Q: What does r2SCAN meta-GGA give for a missing O atom in m-hafnium(IV) oxide (at the O site with 3 Hf neighbors (average distance 2.08 Å), spin moment 0 μB in the +2 charge state and 1 μB in the +1 charge state) (remark: such values missed their lab check)?
A: The relaxation energy in charge state +2, from the equilibrium geometry of charge state +1 is 1.19 eV, the Huang–Rhys factor S for relaxation in charge state +2 from the geometry of charge state +1 is 41, the effective phonon energy ħΩ in charge state +2, along the +2/+1 configuration coordinate is 24 meV, the relaxation energy in charge state +1, from the equilibrium geometry of charge state +2 is 1.18 eV, the Huang–Rhys factor S for relaxation in charge state +1 from the geometry of charge state +2 is 40 and the effective phonon energy ħΩ in charge state +1, along the +2/+1 configuration coordinate is 25 meV.

Task: estimate the r2SCAN meta-GGA result for Ni at the In position in c-diindium trioxide (at the In site with 6 O neighbors (average distance 2.18 Å), spin moment 1 μB in the 0 charge state and 2 μB in the -1 charge state) (remark: such values missed their lab check).
Answer: relaxation energy in charge state 0, from the equilibrium geometry of charge state -1 0.83 eV, Huang–Rhys factor S for relaxation in charge state 0 from the geometry of charge state -1 19, effective phonon energy ħΩ in charge state 0, along the 0/-1 configuration coordinate 39 meV, relaxation energy in charge state -1, from the equilibrium geometry of charge state 0 0.95 eV, Huang–Rhys factor S for relaxation in charge state -1 from the geometry of charge state 0 24 and effective phonon energy ħΩ in charge state -1, along the 0/-1 configuration coordinate 35 meV

Q: What does HSE06 hybrid DFT give for Nb at the Si position in beta-trisilicon tetranitride (μ<sub>tot</sub>(q = -1) = 2 μB, μ<sub>tot</sub>(q = -2) = 1 μB) (remark: such values missed their lab check)?
A: The relaxation energy in charge state -1, from the equilibrium geometry of charge state -2 is 1.23 eV, the Huang–Rhys factor S for relaxation in charge state -1 from the geometry of charge state -2 is 25, the effective phonon energy ħΩ in charge state -1, along the -1/-2 configuration coordinate is 44 meV, the relaxation energy in charge state -2, from the equilibrium geometry of charge state -1 is 0.85 eV, the Huang–Rhys factor S for relaxation in charge state -2 from the geometry of charge state -1 is 19 and the effective phonon energy ħΩ in charge state -2, along the -1/-2 configuration coordinate is 37 meV.

Q: What does HISS give for interstitial Rh in wurtzite GaN [P63mc] (net spin 0 μB at charge +3 and 1 μB at charge +2) (remark: such values missed their lab check)?
A: The relaxation energy in charge state +3, from the equilibrium geometry of charge state +2 is 0.89 eV, the Huang–Rhys factor S for relaxation in charge state +3 from the geometry of charge state +2 is 21, the effective phonon energy ħΩ in charge state +3, along the +3/+2 configuration coordinate is 39 meV, the relaxation energy in charge state +2, from the equilibrium geometry of charge state +3 is 0.92 eV, the Huang–Rhys factor S for relaxation in charge state +2 from the geometry of charge state +3 is 22 and the effective phonon energy ħΩ in charge state +2, along the +3/+2 configuration coordinate is 39 meV.

Q: What does HISS give for Co at the Zr position in monoclinic zirconium(IV) oxide (μ<sub>tot</sub>(q = -1) = 4 μB, μ<sub>tot</sub>(q = -2) = 3 μB) (remark: such values missed their lab check)?
A: The relaxation energy in charge state -1, from the equilibrium geometry of charge state -2 is 1.08 eV, the Huang–Rhys factor S for relaxation in charge state -1 from the geometry of charge state -2 is 22, the effective phonon energy ħΩ in charge state -1, along the -1/-2 configuration coordinate is 44 meV, the relaxation energy in charge state -2, from the equilibrium geometry of charge state -1 is 1.13 eV, the Huang–Rhys factor S for relaxation in charge state -2 from the geometry of charge state -1 is 24 and the effective phonon energy ħΩ in charge state -2, along the -1/-2 configuration coordinate is 40 meV.

Task: estimate the r2SCAN meta-GGA result for P at the O position in B1 magnesium monoxide (μ<sub>tot</sub>(q = +1) = 2 μB, μ<sub>tot</sub>(q = 0) = 1 μB) (remark: such values missed their lab check).
Answer: relaxation energy in charge state +1, from the equilibrium geometry of charge state 0 0.95 eV, Huang–Rhys factor S for relaxation in charge state +1 from the geometry of charge state 0 16, effective phonon energy ħΩ in charge state +1, along the +1/0 configuration coordinate 48 meV, relaxation energy in charge state 0, from the equilibrium geometry of charge state +1 1.02 eV, Huang–Rhys factor S for relaxation in charge state 0 from the geometry of charge state +1 17 and effective phonon energy ħΩ in charge state 0, along the +1/0 configuration coordinate 50 meV

Task: estimate the DD-r²SCAN result for the H–Zn complex (H<sub>i</sub>–Zn<sub>Si</sub>) in c-elemental silicon (μ<sub>tot</sub>(q = 0) = 1 μB, μ<sub>tot</sub>(q = -1) = 0 μB) (remark: from an extrapolated curve; such values missed their lab check).
Answer: relaxation energy in charge state 0, from the equilibrium geometry of charge state -1 0.10 eV and Huang–Rhys factor S for relaxation in charge state 0 from the geometry of charge state -1 4.4

Task: estimate the DD-r²SCAN result for N on O's site in beta-Ga2O3 [C2/m] (on the O site with 3 Ga neighbours at a mean 1.91 Å, net spin 1 μB at charge +2 and 0 μB at charge +1, in a metastable form at charge +1) (remark: such values missed their lab check).
Answer: relaxation energy in charge state +2, from the equilibrium geometry of charge state +1 2.02 eV, Huang–Rhys factor S for relaxation in charge state +2 from the geometry of charge state +1 64, effective phonon energy ħΩ in charge state +2, along the +2/+1 configuration coordinate 29 meV, relaxation energy in charge state +1, from the equilibrium geometry of charge state +2 1.66 eV, Huang–Rhys factor S for relaxation in charge state +1 from the geometry of charge state +2 53 and effective phonon energy ħΩ in charge state +1, along the +2/+1 configuration coordinate 28 meV